Calculated properties

harmonic transition-state theory on RPBE//rev-vdW-DF2 run on the reaction CHC* → C2* + H* on Ru(0001) precovered with 3.9 O per nm², 1.02 nm² cell (remark: the layer rearranges into a higher form than its reference, and a lower one may exist) finished: decadic logarithm of the forward rate coefficient in s⁻¹ at 200 °C = -1.0, decadic logarithm of the forward rate coefficient in s⁻¹ at 300 °C = 1.5, decadic logarithm of the forward rate coefficient in s⁻¹ at 400 °C = 3.3, log10(k_rev/s⁻¹) at 300 °C, per site at unit coverages = 8.1